Computed values

Ti2Mo2N3 (I4/mmm)
functional: DFT (r2SCAN)
bulk modulus B: 301 GPa

LiBaN (P4/nmm)
functional: r2SCAN+rVV10
formation energy per atom: -0.4 eV per atom

zinc orthogermanate (Fd-3m), temperature: 300
functional: Boltzmann equation in PET-MAD, on a structure that the potential relaxed and DFT didn't
relative weight of the Wigner coherence term in κ_lat at 300 K (BTE with an ML interatomic potential): 4.78 %
relative weight of the four-phonon channel in the scattering of phonons that carry heat, from MLIP-based Boltzmann transport at 300 K: 6.5 %
phonon MFP at 50% of cumulative κ_L at 300 K from the Boltzmann transport equation with an MLIP: 60.1 nm
aa component of the lattice thermal conductivity tensor at 300 K (phonon Boltzmann equation, ML interatomic potential): 11.49 W/m·K
κ_L along b at 300 K (BTE, MLIP): 11.49 W/m·K
lattice thermal conductivity along the c axis at 300 K (BTE, MLIP): 11.49 W/m·K

LuZnAlC2 (P3m1), temperature: 300
functional: Boltzmann equation in r2SCAN
r2SCAN direction-averaged lattice thermal conductivity κ_L at 300 K: 15.4 W/m·K
worst-direction phonon thermal conductivity k_ph at 300 K (Boltzmann transport, r2SCAN): 13.50 W/m·K
max-to-min anisotropy ratio of the phonon thermal conductivity at 300 K from r²SCAN BTE calculations: 1.21
r2SCAN BTE mode-averaged phonon linewidth normalized by frequency at 300 K: 1.28 %
off-diagonal share of the lattice thermal conductivity at 300 K from r2SCAN Boltzmann transport: 0.85 %